## orthorhombic barium silicide
the study of doping limits (r²SCAN, against HSE06's band edges) results
n-type Fermi-level pinning position below the conduction band edge: -0.62 eV

## BaIn2Te4 (Cccm), (011) surface
r²SCAN+rVV10 results
surface energy γ: 0.31 J m⁻²

## NiSc$_2$Si$_3$ (Pmmn, orthorhombic), (112) surface, non-spin-polarized
DFT (r2SCAN) results
work function Φ: 4.22 eV

## ruthenium diboride (Pmmn, orthorhombic), (110) surface, slab: large
the study of adsorption in HSE06 (starting from r²SCAN's structures) results
ΔE$_{ads}$(H$_2$O) at the HSE06 level: -0.58 eV
ΔE$_{ads}$(NH$_3$) at the HSE06 level: -1.32 eV
HSE06-calculated ΔΔE_ads(H$_2$O − NH$_3$): 0.74 eV

## Rb2GeF6 (P-3m1), (0001) surface
DFT (r2SCAN) results
surface energy γ: 0.15 J m⁻²

## samarium(III) metaphosphate (C222$_1$, orthorhombic)
DFT (r2SCAN) results
remark: 4f moments left out
net magnetization: 0.00 μB per atom

## Ga$_2$Mg$_2$SSe$_4$ (P-3m1, trigonal), (0001) surface
r²SCAN+rVV10 results
surface energy γ: 0.13 J m⁻²

## GeRhY (Pnma, orthorhombic)
DFT (r2SCAN) results
net magnetization: 0.00 μB per atom

## SiZr$_8$ (I4/mmm, tetragonal)
DFT (r2SCAN) results
ρ$_{calc}$: 6.43 g/cm3
energy relative to competing phases: 140 meV per atom
cohesive energy E$_c$: 5.71 eV per atom
total DOS at the Fermi energy: 0.88 per eV per atom

## ordered MgGe$_{0.5}$Si$_{0.5}$N$_2$ (Pmn2$_1$, orthorhombic), potassium at an interstitial site
r²SCAN, against HSE06's band edges results
donor level below the CBM: 0.66 eV
ionization energy of the deepest defect level, measured from the nearer band edge: 0.66 eV

## HfMo (Pm-3m)
r²SCAN+rVV10 results
formation energy per atom: 0.06 eV per atom

## LiNSr (Pnma, orthorhombic)
r²SCAN+rVV10 results
computed direct gap E$_g$^dir: 1.13 eV

## Cu$_{11}$Sc$_{12}$Se$_{36}$Sr$_{12}$Tl (Imm2, orthorhombic)
DFT (r2SCAN) results
volume: 23.1 A^3/atom

## CuO$_{48}$W$_7$Y$_{16}$ (P1, triclinic)
DFT (r2SCAN) results
remark: the magnetic order is undecided
net magnetization: 0.01 μB per atom

## vanadium hemicarbide (Pbcn, orthorhombic), isolated Ga solute atom
DFT (r2SCAN) results
enthalpy of solution of Ga: 2.16 eV
dissolution energy of gallium at saturation: 2.82 eV
lattice volume change per dissolved gallium atom: 1.6 Å³

## B4 zinc monoxide
DFT (r2SCAN) results
r2SCAN high-frequency relative permittivity: 4.45
experiment: electronic permittivity = 3.7 (wurtzite, 298 K)

## orthorhombic strontium zirconium trioxide (Pnma, orthorhombic), (010) surface
DFT-PBEsol results
surface energy γ: 1.17 J m⁻²

## calcium-ferrite-type CaGa$_2$O$_4$, sodium dopant on a calcium site
the study of a defect (r²SCAN, against HSE06's band edges) results
ΔH$_f$ of the defect at E$_F$ = E$_{VBM}$ + E$_g$/2 in its most favorable growth limit: -0.13 eV

## A15 Nb$_3$Rh, (211) surface, slab: large
BEEF-vdW, on RPBE's structures results
ΔE$_{ads}$ of H* (DFT, BEEF-vdW): -0.90 eV

## C15 ZrMo2 (Fd-3m), (311) surface
BEEF-vdW, on RPBE's structures results
BEEF-vdW-computed energy of adsorption for CO: -2.69 eV

## In$_2$O$_6$W (P321, trigonal)
DFT (r2SCAN) results
ρ$_{calc}$: 7.66 g/cm3
cohesive energy E$_c$: 5.36 eV per atom

## AlLaSr (P6$_3$/mmc, hexagonal)
DFT (r2SCAN) results
ρ$_{calc}$: 4.28 g/cm3
energy relative to competing phases: 72 meV per atom
cohesive energy E$_c$: 3.34 eV per atom
total DOS at the Fermi energy: 0.23 per eV per atom

## NiAl15W8O48 (C2)
hybrid DFT (HSE06) results
formation energy per atom: -2.56 eV per atom

## CoCr (P4/mmm, tetragonal)
DFT (r2SCAN) results
volume: 11.9 A^3/atom